DFT results

At the r2SCAN+rVV10 level, indium substituting for molybdenum in 2H-moly disulfide (P63/mmc) (remark: this charge state isn't settled) shows a Q_Bader(In), q = -1 of 1.36 e.
At the r2SCAN + Boltzmann transport with a constant mean free path level, SrSnP (P4/nmm) (r2SCAN structure) (remark: this method missed its lab check; without dispersion, so weakly bound layers or chains may lie too far apart; so anisotropic that a polycrystal's value can lie far from the mean) shows an apparent carrier density 1/(e·abs(⟨R_H⟩)) at 295 K of 3.27 ×10²² cm⁻³ and a Hall-effect mobility at 295 K per nm of carrier mean free path of 0.721 cm²/Vs.